Simulation summary

crystal	case	theory	remark	energy of the initial state relative to the neutral site alone and HCl in the gas [eV]	energy of the transition state relative to the neutral site alone and HCl in the gas [eV]	energy of the final state relative to the neutral site alone and HCl in the gas [eV]
normal Si-O bond at the orthorhombic Hf₀.₅Zr₀.₅O₂(100)/amorphous SiO₂ interface	0.6 Å into the amorphous SiO2 from interface 1, total charge 0, reaction: Si-O + HCl → Si-Cl + H-O	r²SCAN	one path at one site in one model; not checked against measurements	-0.23	2.75	0.74
O vacancy close to the Si(001)/SiO₂ interface	0.1 Å into the Si from interface 1, total charge 0, reaction: Si-Si + HCl → Si-Cl + H-Si	HISS	one path at one site in one model; not checked against measurements	0.05	1.37	0.30
O vacancy near the interface of SiO₂ on Si-strained Si₀.₅Ge₀.₅(001)	0.9 Å into the Si0.5Ge0.5 from interface 1, total charge 0, reaction: Si-Si + HCl → Si-Cl + H-Si	r²SCAN	one path at one site in one model; not checked against measurements	0.58	1.09	-0.74